Within PBE, TiVO4 [Cmmm, No. 65] ([001] axis strained uniaxially by -3%) is found to have a density of states within about 0.2 eV of the Fermi level of 0.434 states/eV per atom, a spin polarisation near the Fermi level of 96.25 %, a largest spin moment on one atom of 0.754 μB, an energy relative to the unstrained cell of 11.77 meV/atom and a uniaxial stress, positive in tension of -12.31 GPa. molybdenum(IV) oxide [I41/amd, No. 141] was studied in rev-vdW-DF2, where its density of states within about 0.2 eV of the Fermi level equals 0.553 states/eV per atom, its spin polarisation near the Fermi level equals 63.38 %, its largest spin moment on one atom equals 1.621 μB and its energy relative to the Fd-3m structure equals -71.49 meV/atom. hexagonal molybdenum monophosphide (-2.4% (0001) biaxial strain) was studied in LDA, where its density of states within about 0.2 eV of the Fermi level equals 0.334 states/eV per atom, its mean Fermi velocity equals 7.084 10⁵ m/s, its energy relative to the unstrained cell equals 21.61 meV/atom and its mean in-plane stress, positive in tension equals -10.67 GPa. Within PBE, ordered In0.5Ga0.5Sb [Pmmn, No. 59] (at 8 GPa) is found to have a density of states within about 0.2 eV of the Fermi level of 0.407 states/eV per atom. A sheet of PdNb2S3Se3 (+4.8% biaxial strain in its plane) was studied in WC, where its density of states within about 0.2 eV of the Fermi level equals 0.155 states/eV per atom. Within PBE, In3NSb2 [Immm, No. 71] (cell parameters taken from In3NAs2) is found to have a density of states within about 0.2 eV of the Fermi level of 0.306 states/eV per atom. Na2Cd2CTe [Pmm2] was studied in MS2, where its density of states within about 0.2 eV of the Fermi level equals 0.044 states/eV per atom. FePtNiGa [F-43m, No. 216] was studied in PBEsol, where its density of states within about 0.2 eV of the Fermi level equals 0.986 states/eV per atom, its mean Fermi velocity equals 2.869 10⁵ m/s, its spin polarisation near the Fermi level equals -53.71 % and its largest spin moment on one atom equals 2.895 μB. Within r2SCAN, ruthenium tetraboride [Pnnm, No. 58] (at 8 GPa) is found to have a density of states within about 0.2 eV of the Fermi level of 0.225 states/eV per atom. Within WC, orthorhombic OsB2 [Pmmn] is found to have a density of states within about 0.2 eV of the Fermi level of 0.208 states/eV per atom. Within LDA, Ga4As [P-43m, No. 215] (cell parameters taken from Ga4P) is found to have a density of states within about 0.2 eV of the Fermi level of 0.340 states/eV per atom. vanadium(IV) oxide [Fm-3m, No. 225] was studied in PW91, where its density of states within about 0.2 eV of the Fermi level equals 0.621 states/eV per atom, its mean Fermi velocity equals 1.520 10⁵ m/s, its spin polarisation near the Fermi level equals 100 % and its largest spin moment on one atom equals 1.012 μB. Lu3NiGa5 [P-62m, No. 189] ([0001] axis strained uniaxially by -1%) was studied in PBE, where its density of states within about 0.2 eV of the Fermi level equals 0.279 states/eV per atom, its energy relative to the unstrained cell equals 0.948 meV/atom and its uniaxial stress, positive in tension equals -1.443 GPa. InLa [Pm-3m, No. 221] (cell parameters taken from ThLa) was studied in r2SCAN, where its density of states within about 0.2 eV of the Fermi level equals 0.554 states/eV per atom, its mean Fermi velocity equals 4.283 10⁵ m/s, its shear modulus (Hill average) equals 17.37 GPa, its Young's modulus (Hill average) equals 44.35 GPa, its elastic constant C11 equals 44.39 GPa and its elastic constant C12 equals 27.45 GPa. Within optB88-vdW, In2GaSe2S2 [P3m1, No. 156] (at 8 GPa) is found to have a density of states within about 0.2 eV of the Fermi level of 0.475 states/eV per atom. LiAuCuGa [F-43m, No. 216] was studied in vdW-DF-C09, where its density of states within about 0.2 eV of the Fermi level equals 0.258 states/eV per atom and its mean Fermi velocity equals 11.80 10⁵ m/s.